compound	symmetry	case	theory	remark	ionization potential [eV]	expt.
BaGa3 (10-11) surface	P6_3/mmc	3.6 Å thick	HISS+SOC	doubtful: this k-mesh is coarse for a metal	4.15	-
Cd3ZnS3Te	R3m	(11-20) surface, 12.4 Å film	TASK	-	6.07	-
SbAlTe3 (010) surface	P2_1/m	6.1 Å thick	DFT (LDA)	-	5.54	-
CsKNa2Te2 (10-10) surface	P-3m1	18.5 Å thick	DFT-HSE06	-	4.49	-
Zn2SiO4	I-42m	(101) surface, 12.1 Å film	SCAN	-	7.39	-
PbCdSnTe3 (010) surface	Imm2	9.4 Å thick	DFT-HSE06	-	4.53	-
Hf2TiS5Se	-	2D form	DFT-HSE06	-	6.59	-
Bi2Sb2S3Te3	P2/m	2D form, 2 layers thick	r2SCAN+D3(BJ)	-	5.16	-
AgCl (11-20) surface	R3m	6.3 Å thick	DFT-PBEsol	-	6.44	AgCl (Fm-3m): ionisation energy = 6 eV (photoemission threshold)
YSc2N3 (100) surface	P4/nmm	9.8 Å thick	DFT-HSE06	-	3.57	-
Bi2OS2	-	sheet	DFT-r2SCAN	-	5.52	-
Ga2AlPAs2 (010) surface	Imm2	7.9 Å thick	HSE06@PBE	-	5.60	-